Q: What does DFT-PBEsol give for ThSF2 [Pmmn, no. 59]?
A: The computed smallest direct gap is 2.596 eV.

Task: estimate the RPA@r2SCAN result for SnPtSSe3 [Cm, no. 8].
Answer: formation energy -0.47 eV per atom

Task: estimate the DFT-PBEsol result for NiAs-type PtSb [P63/mmc].
Answer: elastic Debye temperature 203.2 K

Q: What does rev-vdW-DF2 give for MoPt2Se3Te3 [P3m1, no. 156]?
A: The formation energy is -0.26 eV per atom.

Q: What does rev-vdW-DF2 give for AsOF [P21, no. 4]?
A: The volume is 16.5 Å³ per atom.

Experimentally, unstrained Np (β (Ad), P4/nmm) has a = 4.9, c = 3.39 Å (form stable at 278-540 C). Experimentally, unstrained Np (β, tetragonal, P4/nmm) has a density of 19.36 g/cm³ (phase stable at 280-576 C, X-ray density).
Q: What does DFT-r2SCAN give for neptunium [P4/nmm, no. 129] (under biaxial strain of +2.4% in the (001) plane)?
A: The lattice constant a is 4.680 Å, the lattice constant c is 3.396 Å, the density is 21.17 g/cm³, the mean distance to the nearest neighbour is 2.558 Å, the shortest distance from Np to its first shell of neighbours is 2.558 Å and the longest distance from Np to its first shell of neighbours is 2.558 Å.

Q: What does AM05 give for Sr2RhCoSi2 [P-4m2, no. 115]?
A: The density of states within about 0.2 eV of the Fermi level is 0.527 states/eV per atom.

Q: What does HSE06@PBE give for a sheet of diantimony trisulfide (+1.6% uniaxial strain along the shortest lattice vector, other dimensions fixed)?
A: The electron affinity is 4.01 eV.

As measured, PbF2 (cubic, Fm-3m) has a band gap of 5.0 eV.
Q: What does HISS give for plumbous fluoride [P4/nmm, no. 129]?
A: The computed smallest direct gap is 5.910 eV.

Task: estimate the SG4 result for ordered SnS0.75Te0.25 [Cmmm, no. 65] (under an applied pressure of 8 GPa).
Answer: volume 22.5 Å³ per atom

Q: What does SG4 give for ScICl [P1, no. 1] (remark: doubtful: the average over energy may be far from the value at the Fermi level itself, and can even change the other way)?
A: The density of states within about 0.4 eV of the Fermi level is 0.675 states/eV per atom.

Q: What does SCAN give for SrCaRuH6 [F-43m, no. 216]?
A: The formation energy is -0.72 eV per atom.

Q: What does DFT-r2SCAN give for CaAu3Ni2 [P6/mmm, no. 191] (constrained to the BaAu3Ni2 lattice)?
A: The bulk modulus is 83 GPa.

Q: What does SevenNet-l3i5 (machine-learned potential) give for NaBa2Sr2B3N6 [Fmmm]?
A: The lowest optical phonon at the zone centre (negative if imaginary) is 40.97 cm⁻¹.

Task: estimate the DFT-PBEsol result for WRu4Al3 [Cmmm, no. 65].
Answer: computed band gap 0.00 eV

Task: estimate the MS1 result for In3Al3P2As4 [P3m1, no. 156].
Answer: onset of strong absorption (10 per μm) 2.350 eV, reflectance at 589 nm 32.06 %, refractive index at 589 nm 3.589, extinction coefficient at 589 nm 0.263, refractive index at 193 nm 1.344 and extinction coefficient at 193 nm 2.588